Formula	Symmetry	System	Functional	Remark	Work function [eV]
SnGeSb2Te5 (010)	#8	9.3-Å-thick slab	PBE	-	4.7
FeSbAs	Pmn21	(100) surface, 7.6 Å film	PBEsol	doubtful	4.4
ZrVS4	-	sheet	BLYP	-	5.6
Zr2TiN3 (110)	#139	9.0-Å-thick slab	PBE	-	2.3